Computed values

formula	symmetry	system	theory	volume [Å³/atom]
W2CrMoN4	#187	2/2 superlattice	PBE	9.8
BeBrCl	#55	1/1 superlattice	PET-OMat-S+D3(BJ) (machine-learned potential)	24.4
Ag3Au3InSn	P-6m2	1 + 1 superlattice	r²SCAN	18.7
ordered AlAs0.5P0.5	#115	4/4 superlattice	GFN1-xTB (tight binding)	21.5